Calculated properties

We ran GGA-PBEsol on BeHgTe₄Zn₂ [#5] ((001) in-plane biaxial strain of +2.4%) and found that its longest Hg bond length in the first coordination shell is 2.816 Å and its strain along the (001) plane normal is -1.659 %.
We ran r²SCAN on CsHgSe₃Y [#63] and found that its longest Hg bond length in the first coordination shell is 2.748 Å.
We ran GGA-PBEsol on cinnabar-type HgSe [P3121] (+4.5% biaxial strain in the (10-10) plane) (remark: doubtful) and found that its longest Hg bond length in the first coordination shell is 2.568 Å.
When AuHgSn₈ [#21] (under uniaxial strain of +1.6% in the [100] direction) is calculated with GGA-PBE, the longest Hg bond length in the first coordination shell is 3.115 Å.
We ran GGA-PBE on AuHgPb8 [C222] (-1.5% biaxial strain in the (010) plane) and found that its longest Hg bond length in the first coordination shell is 3.192 Å and its strain along the (010) plane normal is 2.067 %.
We ran GGA-PBE on ordered HgSe₀.₄Te₀.₆ [#5] ((001) in-plane biaxial strain of -1.5%) and found that its longest Hg bond length in the first coordination shell is 2.876 Å and its strain along the (001) plane normal is 1.742 %.
When HgS₂Se₂Zn₃ [#8] (under uniaxial strain of -0.75% in the [100] direction) is calculated with r²SCAN, the longest Hg bond length in the first coordination shell is 2.633 Å and the average strain perpendicular to the loading direction is 0.223 %.
We ran GGA-PBE on BeCd₂HgTe₄ [#6] ((010) in-plane biaxial strain of -1.5%) and found that its longest Hg bond length in the first coordination shell is 2.851 Å and its strain along the (010) plane normal is 1.291 %.
When MgCdHg2Te4 [Pmm2] (-0.75% uniaxial strain along [001]) is calculated with r²SCAN, the longest Hg bond length in the first coordination shell is 2.853 Å and the average strain perpendicular to the loading direction is 0.298 %.
When Hg2ZnTe3 [C2] (-0.5% uniaxial strain along [001]) is calculated with GGA-PBEsol, the longest Hg bond length in the first coordination shell is 2.736 Å and the average strain perpendicular to the loading direction is 0.179 %.
When As₃Cr₂Hg₄I₃ [#6] ((100) in-plane biaxial strain of +0.75%) is calculated with GGA-PBEsol, the longest Hg bond length in the first coordination shell is 3.322 Å and the strain along the (100) plane normal is -0.895 %.
When HgMo₄Pb [#12] (P = 6 GPa) is calculated with GGA-PBEsol, the longest Hg bond length in the first coordination shell is 3.295 Å and the volumetric change is -3.027 %.
When ordered Hg₀.₃₇₅Zn₀.₆₂₅S [#6] (under uniaxial strain of +2% in the [010] direction) is calculated with DFT-LDA, the longest Hg bond length in the first coordination shell is 2.516 Å and the average strain perpendicular to the loading direction is -0.662 %.